Computed values

Formula; Case; Method; Remark; Log10 of the desorption rate constant in s⁻¹ (200 °C); Log10 of the desorption rate constant in s⁻¹ (300 °C); Log10 of the desorption rate constant in s⁻¹ (400 °C)
Hhfac adsorbed on Ru(0001); Hhfac: hexafluoroacetylacetone (enol); detailed balance with unit sticking on rev-vdW-DF2; this method missed its lab check on binding energies; -4.7; -0.5; 2.4
Al(CH3)ClF on the mixed aluminum/rhodium-terminated RhAl (110) surface; -; detailed balance with unit sticking on optB88-vdW//rev-vdW-DF2; "the same calculation in rev-vdW-DF2 missed its lab check on binding energies; some starts fell apart, so it may be short-lived"; -2.1; 1.3; 3.7
Co(iPr-amd)2 adsorbed on Co(0001); iPr-amd: N,N'-diisopropylacetamidinate; detailed balance with unit sticking on r²SCAN+rVV10//rev-vdW-DF2; "the same calculation in rev-vdW-DF2 missed its lab check on binding energies; may be bound too weakly, as this method favours another spin"; -11.7; -5.9; -1.8
SiF4 on tetragonal WSi2(112) with Si termination; -; detailed balance with unit sticking on r²SCAN+rVV10//rev-vdW-DF2; the same calculation in rev-vdW-DF2 missed its lab check on binding energies; 12.5; 12.8; 13.0
NO adsorbed on Si-terminated IrSi(011) (axes b < a < c); -; detailed balance with unit sticking on r²SCAN+rVV10//rev-vdW-DF2; the same calculation in rev-vdW-DF2 missed its lab check on binding energies; 1.8; 4.4; 6.3
SiBr2 on tetragonal MoSi2(112) with Si termination; -; detailed balance with unit sticking on RPBE//rev-vdW-DF2; the same calculation in rev-vdW-DF2 missed its lab check on binding energies; 3.1; 5.5; 7.2
HCHO adsorbed on Mo(110); -; detailed balance with unit sticking on r²SCAN+rVV10//rev-vdW-DF2; the same calculation in rev-vdW-DF2 missed its lab check on binding energies; -10.8; -5.9; -2.5
SiCl2F2 on the mixed nickel/silicon-terminated NiSi (111) surface; -; detailed balance with unit sticking on optB88-vdW//rev-vdW-DF2; the same calculation in rev-vdW-DF2 missed its lab check on binding energies; 12.0; 12.6; 13.0